amorphous HfO2 with a starting OH coverage of 6.7 nm⁻² and an adsorbed HF loading of 6.7 nm⁻² (surface unit cell of 1.20 nm²) was studied in rev-vdW-DF2//r²SCAN+rVV10 (remark: a rebuilt layer, which a real surface needn't reach; one patch of a glass that a learned potential made), where its ΔV_vac relative to the unmodified surface, referenced to the bulk-like potential in the slab interior equals 0.80 eV.
(cyclopentadienyl)tris(dimethylamido)hafnium adsorbed on a full inhibitor layer of bis(dimethylamino)dimethylsilane (bound by SiMe2(NMe2)2 → SiC4H12N* + C2H6N*; 1.3 per nm²), less one molecule per cell, on bare W(110) (1.48 nm² cell, gas at 10 Pa) was studied in transition-state theory on optB88-vdW//r²SCAN+rVV10 (remark: not checked against measurements; with estimated vibrations), where its log10(equilibrium coverage) of the molecularly adsorbed species at 250 °C, as a fraction of sites and with reactions neglected equals -2.0.